formula	space group	functional	mean bond length between the Ag site and its 2 nearest neighbours [Å]
Ag5In3O4	Cm	rev-vdW-DF2	2.086